gaseous Cu(acac)(CNMe), name: (acetylacetonato)(methyl isocyanide)copper; ωB97M-V//ωB97X-D3(BJ) (remark: not checked against measurements; the double hybrid and the other functionals disagree); first vertical ionization energy: 7.39 eV; ionization energy (adiabatic): 6.89 eV
gaseous Si(nBu)F2, name: butyldifluorosilicon; ωB97M-V//ωB97X-D3(BJ) (remark: not checked against measurements); first vertical ionization energy: 8.33 eV; ionization energy (adiabatic): 6.84 eV; EA (vertical): 1.00 eV; vertical detachment energy of the anion: 2.27 eV
gaseous SbOBr2, name: dibromooxoantimony; r2SCAN-D4//ωB97X-D3(BJ) (remark: not checked against measurements; not a one-electron transition, so may not be a spectrum's first strong band); first vertical ionization energy: 9.98 eV
gaseous SiCp, name: (cyclopentadienyl)silicon; ωB97M-V//ωB97X-D3(BJ) (remark: not checked against measurements); first vertical ionization energy: 5.77 eV; ionization energy (adiabatic): 4.77 eV
gaseous Ge(GeH3)Cl3, name: trichloro(germyl)germane; ωB97M-V//ωB97X-D3(BJ); first vertical ionization energy: 10.57 eV
gaseous V(O)Me3, name: trimethyloxovanadium; B2GP-PLYP-D3(BJ)//ωB97X-D3(BJ) (remark: not checked against measurements; spin-contaminated); first vertical ionization energy: 10.32 eV
gaseous Li(allyl), name: (allyl)lithium; ωB97M-V//ωB97X-D3(BJ) (remark: not checked against measurements); first vertical ionization energy: 6.90 eV; ionization energy (adiabatic): 6.49 eV
gaseous Hf(SH)2, name: bis(sulfanyl)hafnium; r2SCAN-D4//ωB97X-D3(BJ) (remark: not checked against measurements); first vertical ionization energy: 7.49 eV; ionization energy (adiabatic): 6.87 eV; EA (vertical): 1.15 eV; adiabatic electron affinity (AEA): 1.22 eV; vertical detachment energy of the anion: 1.31 eV
gaseous BMe(NEt2), name: (diethylamido)(methyl)boron; PBE0-D3(BJ)//ωB97X-D3(BJ) (remark: not checked against measurements); first vertical ionization energy: 6.88 eV; ionization energy (adiabatic): 5.46 eV
gaseous Zn(OMe), name: methoxozinc; B2GP-PLYP-D3(BJ)//ωB97X-D3(BJ) (remark: not checked against measurements); first vertical ionization energy: 8.42 eV; EA (vertical): 1.44 eV; adiabatic electron affinity (AEA): 1.62 eV; vertical detachment energy of the anion: 1.82 eV
gaseous Zr(OMe)3, name: trimethoxozirconium; CCSD(T)//ωB97X-D3(BJ) (remark: not checked against measurements); first vertical ionization energy: 6.09 eV; ionization energy (adiabatic): 5.89 eV; EA (vertical): 0.35 eV; adiabatic electron affinity (AEA): 0.40 eV; vertical detachment energy of the anion: 0.41 eV
gaseous GeBr2, name: dibromogermylene; ωB97M-V//ωB97X-D3(BJ); first vertical ionization energy: 9.89 eV
gaseous CrO(OH), name: hydroxooxochromium; ωB97M-V//ωB97X-D3(BJ) (remark: not checked against measurements; the double hybrid and the other functionals disagree; spin-contaminated); first vertical ionization energy: 8.94 eV
gaseous C5Me5H, name: pentamethylcyclopentadiene; B2GP-PLYP-D3(BJ)//ωB97X-D3(BJ); first vertical ionization energy: 7.31 eV; ionization energy (adiabatic): 7.07 eV
gaseous GaH2(SMe), name: dihydrido(methanethiolato)gallium; r2SCAN-D4//ωB97X-D3(BJ) (remark: not checked against measurements); first vertical ionization energy: 9.21 eV; ionization energy (adiabatic): 8.79 eV; adiabatic electron affinity (AEA): 0.50 eV; vertical detachment energy of the anion: 1.32 eV
gaseous C6H5Cl, name: chlorobenzene; CCSD(T)//ωB97X-D3(BJ); first vertical ionization energy: 9.26 eV; ionization energy (adiabatic): 9.05 eV
gaseous SnEt3Cl, name: chlorotriethyltin; r2SCAN-D4//ωB97X-D3(BJ) (remark: not checked against measurements); first vertical ionization energy: 8.73 eV; ionization energy (adiabatic): 8.11 eV; adiabatic electron affinity (AEA): 0.31 eV; vertical detachment energy of the anion: 1.85 eV
gaseous MoH(CO)3, name: tricarbonylhydridomolybdenum; ωB97M-V//ωB97X-D3(BJ) (remark: not checked against measurements); first vertical ionization energy: 8.07 eV; ionization energy (adiabatic): 7.09 eV; EA (vertical): 2.13 eV; vertical detachment energy of the anion: 3.29 eV
gaseous SiCl2(NH2), name: amidodichlorosilicon; r2SCAN-D4//ωB97X-D3(BJ) (remark: not checked against measurements); first vertical ionization energy: 8.28 eV; ionization energy (adiabatic): 7.11 eV; EA (vertical): 0.92 eV; adiabatic electron affinity (AEA): 2.00 eV; vertical detachment energy of the anion: 3.00 eV
gaseous B(O)H, name: hydridooxoboron; ωB97M-V//ωB97X-D3(BJ) (remark: not checked against measurements); first vertical ionization energy: 13.49 eV; ionization energy (adiabatic): 13.10 eV
gaseous HfCp(OMe)2, name: (cyclopentadienyl)dimethoxohafnium; B2GP-PLYP-D3(BJ)//ωB97X-D3(BJ) (remark: not checked against measurements); first vertical ionization energy: 5.68 eV; ionization energy (adiabatic): 5.57 eV
gaseous HtBu-amd, name: N,N'-di-tert-butylacetamidine; B2GP-PLYP-D3(BJ)//ωB97X-D3(BJ); first vertical ionization energy: 7.91 eV; ionization energy (adiabatic): 7.36 eV
gaseous RuCl2(CO)4, name: tetracarbonyldichlororuthenium; PBE0-D3(BJ)//ωB97X-D3(BJ) (remark: not checked against measurements); first vertical ionization energy: 9.43 eV; ionization energy (adiabatic): 9.09 eV; EA (vertical): 0.95 eV; adiabatic electron affinity (optimised anion fragmented but still loosely held together): 1.74 eV; vertical detachment energy (VDE) of the anion as a loosely bound fragment complex: 3.26 eV
gaseous Zn(SH), name: (sulfanyl)zinc; r2SCAN-D4//ωB97X-D3(BJ) (remark: not checked against measurements); first vertical ionization energy: 8.41 eV; ionization energy (adiabatic): 8.34 eV; EA (vertical): 1.48 eV; adiabatic electron affinity (AEA): 1.65 eV; vertical detachment energy of the anion: 1.91 eV
gaseous MoCl4(NCMe), name: (acetonitrile)tetrachloromolybdenum; r2SCAN-D4//ωB97X-D3(BJ) (remark: not checked against measurements); first vertical ionization energy: 7.88 eV; ionization energy (adiabatic): 7.83 eV; EA (vertical): 1.47 eV; adiabatic electron affinity (AEA): 2.26 eV; vertical detachment energy of the anion: 2.87 eV
gaseous SnF4(OMe2), name: (dimethyl ether)tetrafluorotin; PBE0-D3(BJ)//ωB97X-D3(BJ) (remark: not checked against measurements); first vertical ionization energy: 11.79 eV; adiabatic ionization energy (cation is a weakly bound complex of fragments): 10.13 eV; EA (vertical): 0.49 eV; adiabatic electron affinity (optimised anion fragmented but still loosely held together): 1.92 eV; vertical detachment energy (VDE) of the anion as a loosely bound fragment complex: 4.22 eV
gaseous MoO2(NH2)2, name: diamidodioxomolybdenum; r2SCAN-D4//ωB97X-D3(BJ) (remark: not checked against measurements); first vertical ionization energy: 9.41 eV; ionization energy (adiabatic): 9.33 eV; adiabatic electron affinity (AEA): 0.89 eV; vertical detachment energy of the anion: 1.92 eV
gaseous RuH2(PF3)3, name: dihydridotris(trifluorophosphine)ruthenium; B2GP-PLYP-D3(BJ)//ωB97X-D3(BJ) (remark: not checked against measurements); first vertical ionization energy: 9.96 eV; adiabatic ionization energy (AIE) including structural rearrangement of the cation: 8.23 eV; EA (vertical): 1.73 eV; adiabatic electron affinity (AEA): 2.40 eV; vertical detachment energy of the anion: 3.29 eV
gaseous Zn(OSiMe3)2, name: bis(trimethylsiloxo)zinc; ωB97M-V//ωB97X-D3(BJ) (remark: not checked against measurements); first vertical ionization energy: 9.79 eV; ionization energy (adiabatic): 8.97 eV; adiabatic electron affinity (AEA): 0.74 eV; vertical detachment energy of the anion: 2.29 eV
gaseous HfEt(NMe2)3, name: tris(dimethylamido)(ethyl)hafnium; r2SCAN-D4//ωB97X-D3(BJ) (remark: not checked against measurements); first vertical ionization energy: 6.98 eV; adiabatic ionization energy (AIE) including structural rearrangement of the cation: 6.73 eV
gaseous AsH2(SH), name: (sulfanyl)arsine; CCSD(T)//ωB97X-D3(BJ) (remark: not checked against measurements); first vertical ionization energy: 9.74 eV; ionization energy (adiabatic): 9.16 eV; adiabatic electron affinity (AEA): 0.29 eV; vertical detachment energy of the anion: 1.32 eV
gaseous RuO2(OH)2, name: dihydroxodioxoruthenium; B2GP-PLYP-D3(BJ)//ωB97X-D3(BJ) (remark: not checked against measurements; the double hybrid and the other functionals disagree; spin-contaminated); first vertical ionization energy: 11.45 eV